DFT results

r2SCAN+U predicts that CoFeAlO4 [#74] has a magnetic moment of 1.1 μB/atom. Experimentally, CoFeAlO4 (spinel, Fd-3m) has a saturation moment per atom of 0.133 μB (0 K). r²SCAN gives LaAuPb [#194] a magnetic moment of 0.0 μB/atom. r2SCAN+U+rVV10 predicts that Fe7Ti9O24 [#1] (remark: the magnetic order is undecided) has a magnetic moment of 0.0 μB/atom. r2SCAN+U predicts that PbVO4 [#88] has a magnetic moment of 0.0 μB/atom. r²SCAN predicts that Zr6Fe14Co8Zn [R3m] has a magnetic moment of 1.5 μB/atom. r²SCAN predicts that Hf2NiPt [#38] has a magnetic moment of 0.0 μB/atom. PBE gives Ca2Pb [Pnma] a magnetic moment of 0.0 μB/atom. r²SCAN predicts that Ti2SnB [#63] has a magnetic moment of 0.0 μB/atom. r²SCAN predicts that BaNiPdAs2 [I4/mmm] has a magnetic moment of 0.0 μB/atom. PBE predicts that Ca3CrN4 [Pmn21] has a magnetic moment of 0.0 μB/atom. r²SCAN predicts that NbMo2O8 [#8] has a magnetic moment of 0.0 μB/atom. r²SCAN gives rhombohedral perovskite cesium germanium chloride a magnetic moment of 0.0 μB/atom. r2SCAN+U predicts that LiFeO2 (lithium iron(III) oxide) [#12] has a magnetic moment of 0.0 μB/atom. r2SCAN+U predicts that KPdVF6 [#146] has a magnetic moment of 0.0 μB/atom. HSE06 gives NaLu2NbO6 [P21] a magnetic moment of 0.0 μB/atom. r2SCAN+rVV10 gives BOF (boron oxyfluoride) [#36] a magnetic moment of 0.0 μB/atom.